Relaxed structures from a DFT study of the reaction CCl4(g) → CCl3* + Cl* (dissociative adsorption; CCl3 goes to the As atom and Cl to the In atom) at a threefold atom at the trench's edge and the dimer atom that it bears (bare In and bare As) on clean InAs(001)-β2(2×4)

They can include metastable forms and reference structures, such as a clean host or a free molecule. Learned potentials proposed many of the starting structures, and made any amorphous part.

A slab (As56CCl4H24In44), relaxed in r2SCAN+rVV10 with the first 56 atoms held:
129
Lattice="17.2042 0 0 0 17.2042 0 0 0 27.5" pbc="T T F"
H 0.987 0 6
H 3.314 0 6
H 7.615 0 6
H 9.589 0 6
H 11.916 0 6
H 16.217 0 6
H 3.314 4.301 6
H 5.288 4.301 6
H 7.615 4.301 6
H 11.916 4.301 6
H 13.89 4.301 6
H 16.217 4.301 6
H 0.987 8.602 6
H 3.314 8.602 6
H 7.615 8.602 6
H 9.589 8.602 6
H 11.916 8.602 6
H 16.217 8.602 6
H 3.314 12.903 6
H 5.288 12.903 6
H 7.615 12.903 6
H 11.916 12.903 6
H 13.89 12.903 6
H 16.217 12.903 6
As 2.15 0 6.994
As 6.452 0 6.994
As 10.753 0 6.994
As 15.054 0 6.994
As 2.15 4.301 6.994
As 6.452 4.301 6.994
As 10.753 4.301 6.994
As 15.054 4.301 6.994
As 2.15 8.602 6.994
As 6.452 8.602 6.994
As 10.753 8.602 6.994
As 15.054 8.602 6.994
As 2.15 12.903 6.994
As 6.452 12.903 6.994
As 10.753 12.903 6.994
As 15.054 12.903 6.994
In 2.15 2.15 8.514
In 6.452 2.15 8.514
In 10.753 2.15 8.514
In 15.054 2.15 8.514
In 2.15 6.452 8.514
In 6.452 6.452 8.514
In 10.753 6.452 8.514
In 15.054 6.452 8.514
In 2.15 10.753 8.514
In 6.452 10.753 8.514
In 10.753 10.753 8.514
In 15.054 10.753 8.514
In 2.15 15.054 8.514
In 6.452 15.054 8.514
In 10.753 15.054 8.514
In 15.054 15.054 8.514
As 12.895 2.114 9.973
As 4.325 2.179 10.025
As 0.049 2.251 9.961
As 8.621 2.257 10.024
As 8.623 6.348 10.028
As 4.326 6.423 10.028
As 12.894 10.707 9.972
As 4.325 10.784 10.024
As 8.622 10.844 10.026
As 0.049 10.867 9.958
As 8.622 14.946 10.026
As 4.326 15.027 10.028
As 12.973 6.442 10.147
As 17.191 6.408 10.129
As 12.965 15.044 10.13
As 17.196 15.017 10.118
In 8.698 0.001 11.359
In 8.714 8.594 11.379
In 4.384 0.002 11.462
In 13.316 0.068 11.549
In 16.988 0.115 11.461
In 4.388 8.605 11.457
In 16.999 8.729 11.452
In 13.156 4.176 11.619
In 4.436 4.299 11.632
In 13.313 8.678 11.573
In 13.147 12.784 11.594
In 4.435 12.904 11.631
In 17.145 4.22 11.7
In 8.683 4.301 11.714
In 17.145 12.844 11.692
In 8.673 12.893 11.707
As 2.096 0.011 12.838
As 6.568 0.001 12.849
As 2.097 8.617 12.829
As 10.95 8.59 12.841
As 10.944 17.202 12.806
As 6.565 8.605 12.85
As 15.178 0.872 13.244
As 15.13 3.365 13.238
As 2.252 4.297 13.203
As 10.881 4.293 13.241
As 15.194 9.567 13.216
As 15.122 12.057 13.238
As 2.252 12.907 13.201
As 10.876 12.881 13.228
As 6.532 4.299 13.326
As 6.53 12.9 13.326
In 2.894 1.989 14.336
In 10.201 1.978 14.335
In 2.861 6.62 14.318
In 2.882 10.596 14.332
In 2.894 15.222 14.317
In 10.192 15.207 14.31
In 10.211 6.604 14.374
In 10.189 10.574 14.354
In 6.498 6.694 14.647
In 6.55 15.294 14.65
In 6.554 1.906 14.656
In 6.536 10.508 14.66
Cl 14.304 7.802 15.661
Cl 14.094 4.959 16.118
As 4.463 1.239 16.249
As 8.565 7.348 16.248
As 4.412 7.359 16.242
As 4.439 9.842 16.249
As 8.644 15.95 16.248
As 4.456 15.961 16.239
As 8.642 1.228 16.258
As 8.613 9.83 16.268
C 13.705 6.548 16.782
Cl 11.906 6.715 16.9
Cl 14.403 6.756 18.385

A slab (As56CCl4H24In44), relaxed in r2SCAN+rVV10 with the first 56 atoms held:
129
Lattice="17.2042 0 0 0 17.2042 0 0 0 27.5" pbc="T T F"
H 0.987 0 6
H 3.314 0 6
H 7.615 0 6
H 9.589 0 6
H 11.916 0 6
H 16.217 0 6
H 3.314 4.301 6
H 5.288 4.301 6
H 7.615 4.301 6
H 11.916 4.301 6
H 13.89 4.301 6
H 16.217 4.301 6
H 0.987 8.602 6
H 3.314 8.602 6
H 7.615 8.602 6
H 9.589 8.602 6
H 11.916 8.602 6
H 16.217 8.602 6
H 3.314 12.903 6
H 5.288 12.903 6
H 7.615 12.903 6
H 11.916 12.903 6
H 13.89 12.903 6
H 16.217 12.903 6
As 2.15 0 6.994
As 6.452 0 6.994
As 10.753 0 6.994
As 15.054 0 6.994
As 2.15 4.301 6.994
As 6.452 4.301 6.994
As 10.753 4.301 6.994
As 15.054 4.301 6.994
As 2.15 8.602 6.994
As 6.452 8.602 6.994
As 10.753 8.602 6.994
As 15.054 8.602 6.994
As 2.15 12.903 6.994
As 6.452 12.903 6.994
As 10.753 12.903 6.994
As 15.054 12.903 6.994
In 2.15 2.15 8.514
In 6.452 2.15 8.514
In 10.753 2.15 8.514
In 15.054 2.15 8.514
In 2.15 6.452 8.514
In 6.452 6.452 8.514
In 10.753 6.452 8.514
In 15.054 6.452 8.514
In 2.15 10.753 8.514
In 6.452 10.753 8.514
In 10.753 10.753 8.514
In 15.054 10.753 8.514
In 2.15 15.054 8.514
In 6.452 15.054 8.514
In 10.753 15.054 8.514
In 15.054 15.054 8.514
As 12.897 2.11 9.97
As 4.325 2.18 10.027
As 8.618 2.248 10.014
As 0.048 2.258 9.967
As 8.618 6.349 10.017
As 4.326 6.424 10.03
As 12.897 10.713 9.97
As 4.326 10.781 10.028
As 0.049 10.855 9.966
As 8.62 10.856 10.018
As 8.622 14.945 10.023
As 4.327 15.023 10.03
As 12.97 6.443 10.137
As 17.192 6.413 10.13
As 12.971 15.046 10.138
As 17.192 15.018 10.131
In 8.694 8.602 11.355
In 8.698 17.2 11.355
In 4.384 0 11.461
In 16.978 0.128 11.474
In 4.386 8.603 11.465
In 16.98 8.723 11.473
In 13.33 0.076 11.559
In 13.157 4.179 11.603
In 4.432 4.301 11.636
In 13.322 8.678 11.558
In 13.165 12.782 11.601
In 4.439 12.901 11.639
In 17.132 4.231 11.706
In 8.661 4.296 11.689
In 17.138 12.83 11.7
In 8.677 12.897 11.707
As 2.096 0.009 12.841
As 6.57 0.001 12.848
As 2.097 8.612 12.843
As 10.937 8.598 12.785
As 10.946 17.196 12.795
As 6.571 8.598 12.853
As 2.252 4.301 13.211
As 10.862 4.283 13.178
As 2.256 12.9 13.208
As 10.884 12.888 13.222
As 15.175 0.917 13.265
As 15.114 3.421 13.261
As 6.535 4.302 13.323
As 15.175 9.513 13.261
As 15.121 12.017 13.255
As 6.541 12.898 13.332
In 2.904 1.989 14.332
In 10.203 1.981 14.304
In 2.91 6.62 14.316
In 10.257 6.597 14.328
In 2.906 10.591 14.337
In 10.208 10.572 14.325
In 2.901 15.22 14.317
In 10.198 15.209 14.312
In 6.563 1.91 14.65
In 6.575 6.691 14.662
In 6.57 10.501 14.662
In 6.561 15.297 14.652
Cl 13.184 6.816 15.365
As 4.475 1.24 16.245
As 8.661 1.244 16.246
As 4.47 7.356 16.24
As 4.475 9.84 16.25
As 4.466 15.962 16.238
As 8.656 15.965 16.249
As 8.675 7.334 16.25
As 8.665 9.819 16.259
Cl 12.168 4.514 16.844
C 13.249 5.914 16.929
Cl 14.904 5.382 17.196
Cl 12.724 6.994 18.217

A slab (As56CCl4H24In44), relaxed in r2SCAN+rVV10 with the first 56 atoms held:
129
Lattice="17.2042 0 0 0 17.2042 0 0 0 27.5" pbc="T T F"
H 0.987 0 6
H 3.314 0 6
H 7.615 0 6
H 9.589 0 6
H 11.916 0 6
H 16.217 0 6
H 3.314 4.301 6
H 5.288 4.301 6
H 7.615 4.301 6
H 11.916 4.301 6
H 13.89 4.301 6
H 16.217 4.301 6
H 0.987 8.602 6
H 3.314 8.602 6
H 7.615 8.602 6
H 9.589 8.602 6
H 11.916 8.602 6
H 16.217 8.602 6
H 3.314 12.903 6
H 5.288 12.903 6
H 7.615 12.903 6
H 11.916 12.903 6
H 13.89 12.903 6
H 16.217 12.903 6
As 2.15 0 6.994
As 6.452 0 6.994
As 10.753 0 6.994
As 15.054 0 6.994
As 2.15 4.301 6.994
As 6.452 4.301 6.994
As 10.753 4.301 6.994
As 15.054 4.301 6.994
As 2.15 8.602 6.994
As 6.452 8.602 6.994
As 10.753 8.602 6.994
As 15.054 8.602 6.994
As 2.15 12.903 6.994
As 6.452 12.903 6.994
As 10.753 12.903 6.994
As 15.054 12.903 6.994
In 2.15 2.15 8.514
In 6.452 2.15 8.514
In 10.753 2.15 8.514
In 15.054 2.15 8.514
In 2.15 6.452 8.514
In 6.452 6.452 8.514
In 10.753 6.452 8.514
In 15.054 6.452 8.514
In 2.15 10.753 8.514
In 6.452 10.753 8.514
In 10.753 10.753 8.514
In 15.054 10.753 8.514
In 2.15 15.054 8.514
In 6.452 15.054 8.514
In 10.753 15.054 8.514
In 15.054 15.054 8.514
As 12.896 2.105 9.97
As 4.326 2.179 10.027
As 0.049 2.26 9.966
As 8.62 2.251 10.018
As 8.618 6.34 10.016
As 4.326 6.424 10.03
As 12.897 10.711 9.969
As 4.326 10.778 10.028
As 0.049 10.854 9.966
As 8.618 10.86 10.014
As 8.622 14.949 10.023
As 4.327 15.022 10.03
As 12.971 6.445 10.14
As 17.192 6.418 10.131
As 12.97 15.047 10.137
As 17.193 15.019 10.129
In 8.685 8.6 11.339
In 8.699 -0.001 11.359
In 4.383 0 11.462
In 16.98 0.128 11.472
In 4.382 8.602 11.469
In 16.977 8.728 11.479
In 13.328 0.073 11.563
In 13.157 4.175 11.596
In 4.434 4.3 11.635
In 13.323 8.68 11.566
In 13.164 12.782 11.598
In 4.439 12.898 11.635
In 17.133 4.236 11.703
In 8.668 4.295 11.7
In 17.14 12.832 11.699
In 8.678 12.9 11.704
As 2.095 0.009 12.84
As 10.925 8.599 12.759
As 6.569 17.202 12.849
As 10.947 17.199 12.803
As 2.094 8.61 12.85
As 6.572 8.596 12.851
As 2.253 4.3 13.209
As 10.874 4.28 13.198
As 2.257 12.898 13.208
As 10.886 12.89 13.218
As 15.177 0.916 13.262
As 15.117 3.419 13.257
As 6.537 4.298 13.327
As 15.171 9.523 13.267
As 15.121 12.025 13.253
As 6.542 12.897 13.328
In 2.901 1.988 14.334
In 10.204 1.979 14.324
In 2.917 6.615 14.316
In 10.274 6.613 14.321
In 2.912 10.589 14.337
In 10.205 10.568 14.303
In 2.899 15.218 14.316
In 10.197 15.208 14.312
In 6.559 1.904 14.654
In 6.585 6.691 14.659
In 6.579 10.501 14.658
In 6.557 15.292 14.651
Cl 13.406 6.428 15.157
As 4.469 1.237 16.247
As 8.686 7.336 16.247
As 4.48 7.356 16.239
As 4.486 9.838 16.248
As 4.462 15.959 16.238
As 8.651 15.954 16.249
As 8.65 1.233 16.253
As 8.679 9.816 16.255
Cl 12.46 8.799 16.568
C 13.496 7.357 16.692
Cl 15.165 7.835 16.974
Cl 12.915 6.332 18.004
